Sc6SiAs2Se3 (C2/m) by HSE06 → D(E) averaged from about 0.4 eV below to about 0.4 eV above E_F 0.274 states/eV per atom
Ru₂Te₃ (R-3) by AM05 → D(E) averaged from about 0.4 eV below to about 0.4 eV above E_F 0.733 states/eV per atom
fergusonite GdNbO₄(110) slab, 9.6 Å slab by PBEsol → net magnetization 1.17 μB per atom
WMoGeSi₃ (P4/mmm), Nb dopant on a W site (next to 2 Ge and 8 Si), 1 out of 8 by PET-OMat-S (machine-learned potential) → substitution energy E_sub -0.66 eV
Cr (Pm-3n), Hf substituting for Cr (14-fold site), 1 in 32 by r2SCAN → substitution energy E_sub 1.48 eV
HfTa₄Nb₂C₇ (C2/m), neutral antisite Ta on the Nb sublattice, 28 atoms per supercell by PBEsol → D(E) averaged from about 0.4 eV below to about 0.4 eV above E_F 0.307 states/eV per atom
Zn₃Ta₂O₈ (C2/c), Hg dopant on a Zn site (site 2 of 2), 1 out of 6 by r2SCAN+D3(BJ)-ATM → substitution energy E_sub 3.09 eV
HgSb₂(110) slab (I4₁/amd), 6.2 Å slab by HSE12s (remark: doubtful: it includes the strain energy of another functional's geometry) → E_surf 0.51 J/m^2
A15 V₃Ir, Zn dopant on an Ir site, 1 out of 8 by r2SCAN → substitution energy E_sub 2.27 eV
CuVO₃(010) slab (Cm), 9.4 Å slab by HSE06 → calculated band gap 0.65 eV
TiPdGe (P-62m), Pb dopant on a Pd site, 1 out of 9 by HSE12s → D(E) averaged from about 0.4 eV below to about 0.4 eV above E_F 0.495 states/eV per atom
ordered Sn₀.₂₅Si₀.₇₅(100) slab (Pmmn), 6.0 Å thick hydrogen-passivated film by HISS+SOC → calculated band gap 2.43 eV
Ca₃Pt₇Al₂ (C2/m), neutral antisite Pt on the Ca sublattice (20-fold site), 36 atoms per supercell by HSE06 → D(E) averaged from about 0.4 eV below to about 0.4 eV above E_F 0.315 states/eV per atom
Sc4AsSbBi2 (P2/m), Te substituting for Sb, 1 in 4 by LDA (remark: doubtful: it includes the strain energy of another functional's geometry) → substitution energy E_sub -0.69 eV
CrPt₂Ni (P4/mmm), W dopant on a Cr site, 25% W-doped by v2-sregTM → D(E) averaged from about 0.4 eV below to about 0.4 eV above E_F 0.943 states/eV per atom, spin polarisation of the electronic states near the Fermi level 40.37 %, total magnetic moment per cell 10.2 μB, highest spin moment of any atom 3.007 μB
Cd2Zn2S3Se (R3m), neutral Cd vacancy (site 1 of 2), 32-atom cell by r2SCAN (remark: doubtful: the moment doesn't fit the electron count, so bands are partly filled on this k-mesh) → total magnetic moment per cell 1.555 μB, highest spin moment of any atom 0.249 μB